DFT results

compound	method	E$_{v}$(film) - E$_{v}$(substrate) [eV]	E$_{c}$(film) - E$_{c}$(substrate) [eV]
CaO(100) (Fm-3m)/MgTa$_{2}$O$_{6}$(100) (P4$_{2}$/mnm) stack	r2SCAN+rVV10 with HSE06 band edges	3.61	4.48
F-43m InAs(111)A on Fm-3m BaF2(111), fit 2	r2SCAN+rVV10 with HSE06 band edges	5.57	-2.97
Sr$_{2}$NI(10-11) (R-3m)/Si(100) (Fd-3m) stack	r2SCAN+rVV10 with HSE06 band edges	-0.0123	1.67
BaPdS$_{2}$(110) (Cmcm)/BN(0001) (P6$_{3}$/mmc) stack, coincidence cell 2	r2SCAN+rVV10 with HSE06 band edges	2.54	-1.77